Calculations on interstitial Fe in β-Si3N4 (P63/m) (charge -2, spin 1, about Cs symmetry, nucleus: N with 3 Si at 1.70 to 1.89 Å and 1 Fe at 2.37 Å, 2.37 Å from the atom with the most spin, mean of 2 alike) with DD-PBE0 on HSE06 geometries yield an a_iso(¹⁴N) of 1.47 MHz, a dipolar hyperfine coupling T of ¹⁴N (A∥ = A_iso + 2T) of 1.39 MHz, a CQ(¹⁴N) of -1.70 MHz and a spin-up minus spin-down electron count in the atom's Voronoi cell of 0.005 electrons.